First-principles data

Task: estimate the r2SCAN result for the (110) facet of C$_4$TaZr$_3$ (Pm-3m, cubic) (terminated by a half layer of Zr$_2$C$_2$, with ZrTaC$_2$ beneath).
Answer: work function 3.01 eV

Task: estimate the r2SCAN result for the (001) facet of GaNi$_6$W (P4/mmm, tetragonal) (NiGa-terminated, with 2 Ni beneath).
Answer: work function 4.66 eV